the gas-phase reaction Mo(CH$_2$CHCH$_2$)$_4$ + HCOOH → Mo(CH$_2$CHCH$_2$)$_3$(HCOO) + CH$_3$CHCH$_2$ was studied in transition-state theory with Eckart tunneling on r2SCAN-D4//ωB97X-D3(BJ) (remark: the same calculation in ωB97M-V missed its lab check on rates; part of the path wasn't followed, so the barrier may be higher), where its log₁₀ of the second-order rate constant (cm³ molecule⁻¹ s⁻¹) in the infinite-pressure limit at 100 °C equals -25.0, its log₁₀ of the second-order rate constant (cm³ molecule⁻¹ s⁻¹) in the infinite-pressure limit at 200 °C equals -22.7, its log₁₀ of the second-order rate constant (cm³ molecule⁻¹ s⁻¹) in the infinite-pressure limit at 300 °C equals -21.2 and its log₁₀ of the second-order rate constant (cm³ molecule⁻¹ s⁻¹) in the infinite-pressure limit at 400 °C equals -20.1.

The reaction N-H* + Zr(OMe)4 → N-Zr(OMe)3* + MeOH (first ligand exchange) on (0001)-oriented beta-Si$_3$N$_4$ with surface concentrations of 6.0 NH$_2$/nm2 and 6.0 NH/nm2 (1.50 nm² cell) was studied in r2SCAN+rVV10, where its ZPE correction to the activation energy relative to the adsorbed state equals -0.11 eV, its zero-point energy correction to the transition-state energy relative to the separated reactants equals -0.08 eV, its ΔZPE of adsorption prior to reaction equals 0.03 eV and its ZPE contribution to ΔE$_{rxn}$ (separated products relative to separated reactants) equals -0.03 eV.

Within r2SCAN+rVV10, the band of the Si-H stretch of SiH bonded to three Si (4 modes per cell) at the reacting site after the step Si-H* + MoOCl4 → Si-MoOCl3* + HCl on Si(100)-(2×1), with one H on each dimer atom (1.2 nm² cell) (remark: the product may have lower forms) is found to have an average length of the stretching bonds of 1.488 Å and a longitudinal Cartesian force constant between the bonded atoms of 16.5 eV/Å².

A Si dangling bond (backed by two Si and one Ge, a model of the Pb1 centre) near the interface of SiO$_2$ layer on Si$_{0.75}$Ge$_{0.25}$(001) strained to match silicon in-plane (1.0 Å into the Si0.75Ge0.25 from interface 1, total charge 0, reaction: Si-F → bare Si + F in a nearby bond) was studied in HSE06 (remark: one path at one site in one model; the bonds that change differ from those named; not checked against measurements), where its forward energy barrier equals 2.25 eV, its reverse activation energy equals 0.38 eV and its reaction energy ΔE$_r$ (E$_{FS}$ − E$_{IS}$) equals 1.87 eV.

Within PBEsol, the band of the C-H stretch of CH bonded to two C and Rh (the lower in wavenumber of 2 such; one mode per cell) at the reacting site after the step RuCp2 → Ru(C5H5)* + C5H5* on bare Rh(111) (1.0 nm² cell) (remark: not checked against measurements; the product may have lower forms) is found to have an absolute IR intensity A per cell (E-field perpendicular to the surface) of 0.1 km/mol.

Within PBEsol on HSE06 geometries, a Hf$_{La}$-Sr$_{La}$ pair in A-La$_2$O$_3$ (charge +1, spin 1/2, about C1 symmetry, nucleus: La with 7 O at 2.34 to 2.80 Å, 2.8 Å from the atom with the most spin) (remark: a lower, rearranged state exists) is found to have a net spin within the atom's Voronoi cell of -0.006 electrons.

The point defect Cr$_{Ge}$ in tetragonal GeO$_2$ (charge 0, spin 1, about D2h symmetry, nucleus: Cr with 6 O at 1.89 to 1.90 Å, part of the defect and with the most spin) was studied in r2SCAN on HSE06 geometries (remark: transition-metal guests' couplings missed their lab check; the orbital term is left out, and may be large; in a test radical the isotropic part was over 25% off the all-electron value), where its anisotropic hyperfine constant b of ⁵³Cr (A∥ = a + 2b) equals -8.66 MHz.

C on O's site next to Sc on Hf's site in HfZrO4 [Pc] (polar orthorhombic phase, Hf and Zr in alternate (001) planes, charge +2, spin 1/2, on the O site with 1 Hf and 2 Zr at a mean 2.11 Å, about C1 symmetry, nucleus: Zr with 7 O at 2.09 to 2.26 Å, 3.21 Å from the atom with the most spin) was studied in HSE06 (remark: the sign means little, as η is near 1), where its ⁹¹Zr quadrupole coupling constant C$_Q$ equals 20.9 MHz and its EFG asymmetry (V$_{xx}$ − V$_{yy}$)/V$_{zz}$ equals 0.90.

Within r2SCAN molecular dynamics, the recoil ejection of H from the surface of aminated m-HfO$_2$(001) holding bridging NH$_2$ and bridging OH at 3.8 and 3.8 per nm² respectively (kick along the outward normal to the H atom, which has 1 H-O bond to the surface and lies 1.39 Å below the highest atom, 1.06 nm² cell at 0 K, one trajectory after a recoil of 6.002 eV) is found to have a magnetisation integrated within the H's atomic spheres at t = 40.21 fs of 0.38 Bohr magnetons.

Within r²SCAN, Cd on Re's site in Re [P63/mmc] (remark: not checked against measurements) is found to have a Cd defect formation energy (reference: elemental bulk Cd) of 2.00 eV.

near-interface H interstitial in SiO$_2$/Ge(001) (5.6 Å into the amorphous SiO2 from interface 2, bonded to 1 O at charge +1, bonded to 1 Si at charge -1) was studied in TASK (remark: one site in one model; one charge is only metastable; the same calculation in HSE06 missed its lab check), where its thermodynamic charge-state transition energy (0/-1) from the top of the germanium valence band equals -0.47 eV.

An O atom (bonded to 3 In and 1 Ga; 2.69 Å from the defect) at an O vacancy (charge +2; the missing O was bonded to 2 In and 2 Ga; nearest metals Ga at 2.3 Å, Ga at 2.3 Å, In at 2.4 Å, In at 2.4 Å and In at 3.6 Å) in amorphous In-Ga oxide (In:Ga = 2:1) was studied in LAK on r2SCAN geometries (remark: such values missed their lab check; a learned potential made the glass), where its ¹⁷O quadrupolar coupling constant C_Q equals 2.47 MHz.